DFT results

According to PBEsol, the (100) surface plane of AlCo₂U₂ [P4/mbm, tetragonal] (14.0 Å film) has a γ_surf of 2.36 J m⁻².
At the GAM level, a neutral Au antisite on the Na site in AuIn₂Na₃ [Fd3̄m, cubic] (24-atom cell, from the pure elements) (remark: doubtful: it includes the strain energy of another functional's geometry) shows a formation energy of -0.37 eV.
At the N12-SX level, Ni6BSn2 [Fm-3m] shows a density of states within about 0.4 eV of the Fermi energy of 0.394 states/eV per atom.
At the HSE06 level, a Ba dopant on a Sr site in ordered Sr₂Sb₀.₅As₀.₅ [P4/mmm, tetragonal] (1 in 16) shows a density of states within about 0.4 eV of the Fermi energy of 0.426 states/eV per atom.
According to PBEsol, a thin film exposing the (010) face of Co₅Ga₆Ni (about 12 Å thick ({110} on the underlying cubic axes)) has a work function Φ of 4.88 eV.
At the rVV10 level, the (010) surface plane of LaRuSi₂ [P2₁/m, monoclinic] (10.2 Å film) (remark: doubtful: it includes the strain energy of another functional's geometry) shows a γ_surf of 1.48 J m⁻².
At the PBEsol level, V3CrMn [C2/c] shows a density of states within about 0.4 eV of the Fermi energy of 0.773 states/eV per atom.
At the HSE06 level, the (112̄0) surface plane of ordered Hg₀.₇₅Zn₀.₂₅Te [R3m, rhombohedral] (4.5 Å film) shows a calculated minimum direct energy gap of 2.180 eV.
According to r2SCAN, the (100) surface of ScIn3AlN5 [Imm2] (6.9 Å film) has an average nearest-neighbor distance of 2.029 Å, a height difference between the highest and lowest nuclei in the film of 6.518 Å and a minimum atomic pair distance r_min of 1.857 Å.
According to HSE06, a Bi dopant on a W site in wolframite-type zinc tungstate (1 in 8) has a calculated largest spacing between adjacent energy levels near the Fermi level of 3.149 eV, a calculated occupied-unoccupied gap of 0.000 eV, a total spin moment per cell of 1 μB and a maximum atom-resolved spin moment of 0.187 μB.
According to HSE06, the (10-10) surface of CaScSe2 [R-3m] (5.7 Å film) has a work function Φ of 3.36 eV.
At the r2SCAN+rVV10 level, the (112̄0) surface plane of CrMoN₄Ta₂ [P6̄m2, hexagonal] (4.2 Å film) shows a work function Φ of 3.79 eV.
At the PET-MAD-S 1.6 (machine-learned potential) level, a S dopant on a B site in tungsten monoboride [C2/c, monoclinic] (1 in 14) shows a substitution energy of 4.37 eV.
According to HSE06, the (110) surface plane of C₃Hf₄N [P4/mmm, tetragonal] (4.6 Å film) has a density of states within about 0.2 eV of the Fermi energy of 0.192 states/eV per atom.
According to PBEsol, a (100) film of Sr2In2O5 (about 14 Å thick (on the ordered crystal's own axes), with Ba for the outermost Sr) has an average nearest-neighbor distance of 2.220 Å, a z_max − z_min of the atomic positions of 12.72 Å and a d_NN between a substituted site and the rest of the film of 2.558 Å.
According to r2SCAN, a thin film exposing the (001) face of Cu₄MgP₂ (about 9 Å thick (on the ordered crystal's own axes)) has a calculated bandgap energy of 0.00 eV.
At the PET-MAD-S 1.6+D3(BJ) (machine-learned potential) level, BrCs₂I₄Tl₃ [C2/m, monoclinic] shows a polycrystalline shear modulus in the Voigt-Reuss-Hill approximation of 5.17 GPa, an isotropic Young's modulus in the Voigt–Reuss–Hill (VRH) scheme of 13.64 GPa, a maximum zone-centre phonon frequency ω_max of the modelled cell of 88.14 1/cm, a mixing enthalpy with respect to C2/m Cs₂Tl₃I₅ and C2/m Cs₂Tl₃Br₅ of -2.851 meV/atom, a Poisson's ratio (Voigt–Reuss–Hill average) of 0.319 and a polycrystalline longitudinal sound velocity of 1.920 km/s.
According to rev-vdW-DF2, a neutral As-site vacancy (site 3 of 4) in As₄Te₃ [C2/m, monoclinic] (42-atom cell) has an average nearest-neighbor outward relaxation at the defect site of 0.092 Å and a largest displacement magnitude among host-lattice atoms of 0.154 Å.
At the LDA level, a neutral H vacancy (2-fold site) in KH3Cu2Se2O10 [C2/m] (36-atom cell) (remark: doubtful) shows a total spin moment per cell of 0.000 μB and a maximum atom-resolved spin moment of 0.000 μB.
According to rVV10, a two-dimensional (2D) nanosheet of tellurium trioxide [C2/m, monoclinic] (3 layers) has an electron effective mass of 0.42 m_e.
At the LDA level, CGe₃Sn₂ [Imm2, orthorhombic] shows a density of states within about 0.2 eV of the Fermi energy of 0.103 states/eV per atom, a polycrystalline shear modulus in the Voigt-Reuss-Hill approximation of 47.98 GPa, an isotropic Young's modulus in the Voigt–Reuss–Hill (VRH) scheme of 118.8 GPa, a Poisson's ratio (Voigt–Reuss–Hill average) of 0.238, a polycrystalline longitudinal sound velocity of 4.750 km/s and a polycrystalline shear wave velocity of 2.786 km/s.
At the LDA level, bismuth oxysulfide [Pnnm, orthorhombic] shows a calculated minimum direct energy gap of 1.047 eV.
According to AM05, a Ge dopant on a Ni site in CrB-type nickel monoboride (1 in 12) (remark: doubtful: it includes the strain energy of another functional's geometry) has a substitution energy of 4.06 eV.
At the MS1 level, the (110) surface plane of BeMgSe₂ [I4̄2d, tetragonal] (8.0 Å film) (remark: doubtful: it includes the strain energy of another functional's geometry) shows a γ_surf of 0.48 J m⁻².
At the HSE06 level, a neutral Hg self-interstitial in Cd₄HgS₂Se₃ [P1, triclinic] (30-atom cell) shows a largest displacement magnitude among host-lattice atoms of 0.281 Å.
At the PBEsol level, an Au dopant on a Rh site in Al₃Mg₂Rh [R3̄m, rhombohedral] (1 in 4) (remark: doubtful) shows a density of states within about 0.4 eV of the Fermi energy of 0.351 states/eV per atom.
At the PBEsol level, a Be dopant on a Ni site in barium nickelate [P6₃mc, hexagonal] (1 in 6) shows a total spin moment per cell of 1.997 μB and a maximum atom-resolved spin moment of 0.315 μB.
According to r2SCAN+rVV10, SSe₄Te₃Ti₂Zr₂ [Pm, monoclinic] has a density of states within about 0.4 eV of the Fermi energy of 0.303 states/eV per atom.
According to MACE-MPA-0 (machine-learned potential), AsAuO₆Sr₂ [C2/m, monoclinic] has an enthalpy of formation of -1.83 eV/atom.
At the LDA level, a Sc dopant on a Cr site (12-fold site) in C₆Cr₂₃ [Fm3̄m, cubic] (1 in 23) shows a density of states within about 0.4 eV of the Fermi energy of 0.844 states/eV per atom.
At the MACE-MPA-0 (machine-learned potential) level, Al₅CuNi₆ [Immm, orthorhombic] shows a polycrystalline shear modulus in the Voigt-Reuss-Hill approximation of 58.98 GPa, an isotropic Young's modulus in the Voigt–Reuss–Hill (VRH) scheme of 158.0 GPa and a Poisson's ratio (Voigt–Reuss–Hill average) of 0.339.
According to WC, a neutral Fe-site vacancy in Ba₃Fe₂LaO₉ [P3̄m1, trigonal] (30-atom cell, from the pure elements) (remark: doubtful: it includes the strain energy of another functional's geometry) has a formation energy of 7.88 eV.